compound; space group; case; theory; remark; E_form [eV]
Au₄CuSn₃; #187; point defect Cu_Sn⁰ (site 2 of 2), 32-atom host supercell, chemical potentials taken from the elemental phases; rev-vdW-DF2; doubtful: it includes the strain energy of another functional's geometry; 0.5
Cd₇HgS₂Se₆; #156; point defect Hg_S⁰ (next to 3 Cd and 1 Hg), 32-atom host supercell, chemical potentials taken from the elemental phases; DFT-HSE06; doubtful: it includes the strain energy of another functional's geometry; 3.5
Zr4Mo4CN7; Pm; neutral Mo vacancy (site 3 of 4), 32-atom cell, from the pure elements; DFT-r2SCAN; -; 1.0
CuGa₄InSe₈; #111; point defect Hᵢ⁰, 28-atom host supercell, chemical potentials taken from the elemental phases; DFT-r2SCAN; -; 1.6